First-principles data

isolated neutral Ti–Au atom pair, lowest electronic state found, head-on collision, by centre-of-mass energy; scalar-relativistic LDA (remark: not checked against measurements); distance of closest approach (at 1 eV) 1.766 Å; distance of closest approach (at 3 eV) 1.693 Å; distance of closest approach (at 10 eV) 1.539 Å; distance of closest approach (at 30 eV) 1.338 Å; distance of closest approach (at 100 eV) 1.088 Å; distance of closest approach (at 300 eV) 0.862 Å
isolated neutral Y–Te atom pair, lowest electronic state found, head-on collision, by centre-of-mass energy; scalar-relativistic r2SCAN (remark: not checked against measurements); distance of closest approach (at 1 eV) 2.045 Å; distance of closest approach (at 3 eV) 1.973 Å; distance of closest approach (at 10 eV) 1.809 Å; distance of closest approach (at 30 eV) 1.563 Å; distance of closest approach (at 100 eV) 1.241 Å; distance of closest approach (at 300 eV) 0.957 Å
isolated Te⁰–Te⁰ atom pair, lowest electronic state found, head-on collision, by centre-of-mass energy; scalar-relativistic ωB97M-V (remark: not checked against measurements); distance of closest approach (at 1000 eV) 0.744 Å; distance of closest approach (at 3000 eV) 0.534 Å
isolated neutral S–Zn atom pair, lowest electronic state found, head-on collision, by centre-of-mass energy; scalar-relativistic PBE0 (remark: not checked against measurements); distance of closest approach (at 1000 eV) 0.4878 Å; distance of closest approach (at 3000 eV) 0.325 Å
an isolated pair of neutral Pd and Tl atoms, lowest electronic state found, head-on collision, by centre-of-mass energy; scalar-relativistic Hartree-Fock (remark: not checked against measurements; lacks spin-orbit coupling, which matters here); distance of closest approach (at 1 eV) 2.175 Å; distance of closest approach (at 3 eV) 2.023 Å; distance of closest approach (at 10 eV) 1.797 Å; distance of closest approach (at 30 eV) 1.558 Å; distance of closest approach (at 100 eV) 1.270 Å; distance of closest approach (at 300 eV) 1.008 Å
isolated neutral Ti–Te atom pair, lowest electronic state found, head-on collision, by centre-of-mass energy; scalar-relativistic ωB97M-V (remark: not checked against measurements); distance of closest approach (at 1 eV) 1.924 Å; distance of closest approach (at 3 eV) 1.845 Å; distance of closest approach (at 10 eV) 1.673 Å; distance of closest approach (at 30 eV) 1.438 Å; distance of closest approach (at 100 eV) 1.140 Å; distance of closest approach (at 300 eV) 0.863 Å
isolated neutral Ne–Bi atom pair, lowest electronic state found, head-on collision, by centre-of-mass energy; scalar-relativistic LDA (remark: not checked against measurements); distance of closest approach (at 300 eV) 0.773 Å; distance of closest approach (at 1000 eV) 0.542 Å; distance of closest approach (at 3000 eV) 0.3704 Å
isolated neutral Mn–Pt atom pair, lowest electronic state found, head-on collision, by centre-of-mass energy; scalar-relativistic MP2 (remark: not checked against measurements; lacks spin-orbit coupling, which matters here; less sure, as one determinant describes the pair poorly); distance of closest approach (at 1 eV) 1.784 Å; distance of closest approach (at 3 eV) 1.706 Å